First-principles data

1. zinc-blende FeN: optB88-vdW electronic density of states near the Fermi level (within about 0.2 eV) 0.639 states/eV per atom, ⟨v$_F$⟩ 3.708 10⁵ m/s
2. W$_2$MoN$_3$ [#187], uniaxial strain ε = -2% along [1$\bar{1}$00]: LAK electronic density of states near the Fermi level (within about 0.2 eV) 0.524 states/eV per atom
3. Ta [Im-3m]: WC electronic density of states near the Fermi level (within about 0.2 eV) 1.309 states/eV per atom, ⟨v$_F$⟩ 6.136 10⁵ m/s
4. PtNiGe2 [Pmc21], +2% uniaxial strain along [001]: DFT-PBEsol electronic density of states near the Fermi level (within about 0.2 eV) 0.305 states/eV per atom
5. CaCu5-type LaNi$_5$ [#191], biaxially strained by -0.8% in the (0001) plane: DFT-PBEsol electronic density of states near the Fermi level (within about 0.2 eV) 0.973 states/eV per atom, spin polarisation in the vicinity of the Fermi level -29.55 %, largest local spin magnetic moment μ$_{spin}$ 0.359 μ_B, total energy per atom referenced to zero strain 1.737 meV per atom, average in-plane stress (σ$_{xx}$ + σ$_{yy}$)/2 (tensile > 0) -2.393 GPa
6. In2Au2O3Te3 [C2]: DFT-PBEsol electronic density of states near the Fermi level (within about 0.2 eV) 0.195 states/eV per atom
7. CaSn2ZnSe4 [P4mm], at 2 GPa: DFT (LDA) electronic density of states near the Fermi level (within about 0.2 eV) 0.220 states/eV per atom
8. Ba$_2$NiVO$_6$ [#123]: DFT-PBE electronic density of states near the Fermi level (within about 0.2 eV) 0.531 states/eV per atom, spin polarisation in the vicinity of the Fermi level -74.91 %, largest local spin magnetic moment μ$_{spin}$ 1.026 μ_B
9. NbSn$_2$S$_5$Se [#156]: PBE+D3(BJ) electronic density of states near the Fermi level (within about 0.2 eV) 0.288 states/eV per atom
10. LiOsO3 [R-3c], -1.5% biaxial strain in the (0001) plane: DFT (LDA) electronic density of states near the Fermi level (within about 0.2 eV) 0.544 states/eV per atom
11. Hf2ZrTiN4 [P2/m]: DFT-PBEsol electronic density of states near the Fermi level (within about 0.2 eV) 0.352 states/eV per atom
12. NiCuAl$_2$ [#123], biaxially strained by +1.5% in the (001) plane: MS2 electronic density of states near the Fermi level (within about 0.2 eV) 0.256 states/eV per atom, ⟨v$_F$⟩ 8.700 10⁵ m/s
13. Ir$_2$RhCoAl$_4$ [#123]: RPBE electronic density of states near the Fermi level (within about 0.2 eV) 0.225 states/eV per atom, spin polarisation in the vicinity of the Fermi level 38.95 %, largest local spin magnetic moment μ$_{spin}$ 0.604 μ_B
14. CaF2-type PtAl$_2$: rSCAN electronic density of states near the Fermi level (within about 0.2 eV) 0.374 states/eV per atom, ⟨v$_F$⟩ 10.42 10⁵ m/s
15. ordered PtGe$_{0.5}$Si$_{0.5}$ [#31], under 5 GPa: DFT-PBEsol electronic density of states near the Fermi level (within about 0.2 eV) 0.229 states/eV per atom
16. NiMg [#221]: DFT-PBE electronic density of states near the Fermi level (within about 0.2 eV) 0.623 states/eV per atom
17. MgPtAs$_2$ [#160]: DFT-PBEsol electronic density of states near the Fermi level (within about 0.2 eV) 0.588 states/eV per atom, ⟨v$_F$⟩ 4.616 10⁵ m/s
18. W4Mo [R-3m], -1% biaxial strain in the (0001) plane: DFT-PBEsol electronic density of states near the Fermi level (within about 0.2 eV) 0.459 states/eV per atom, total energy per atom referenced to zero strain 5.495 meV per atom, average in-plane stress (σ$_{xx}$ + σ$_{yy}$)/2 (tensile > 0) -5.639 GPa
19. Pb2HfNbO6 [P4/mmm]: vdW-DF2 electronic density of states near the Fermi level (within about 0.2 eV) 0.452 states/eV per atom
20. Au$_5$Ag$_2$ [#166], +1.5% biaxial (0001) strain at constant perpendicular cell length: r2SCAN+rVV10 electronic density of states near the Fermi level (within about 0.2 eV) 0.278 states/eV per atom
21. Fe$_6$Co [#12], uniaxial strain ε = -1% along [001]: DFT-PBE electronic density of states near the Fermi level (within about 0.2 eV) 0.751 states/eV per atom, spin polarisation in the vicinity of the Fermi level 23.15 %, largest local spin magnetic moment μ$_{spin}$ 2.458 μ_B, total energy per atom referenced to zero strain 0.937 meV per atom, uniaxial stress (tension positive) -2.670 GPa
22. V$_2$CO [#166], biaxially strained by -1.5% in the (0001) plane: LAK electronic density of states near the Fermi level (within about 0.2 eV) 0.469 states/eV per atom, ⟨v$_F$⟩ 4.317 10⁵ m/s
23. ordered Sr$_{0.5}$Ba$_{0.5}$RuO$_3$ [#121]: r2SCAN+rVV10 electronic density of states near the Fermi level (within about 0.2 eV) 0.263 states/eV per atom, spin polarisation in the vicinity of the Fermi level -76.17 %, largest local spin magnetic moment μ$_{spin}$ 1.151 μ_B
24. SnGeSi [#156]: DFT-r2SCAN electronic density of states near the Fermi level (within about 0.2 eV) 0.021 states/eV per atom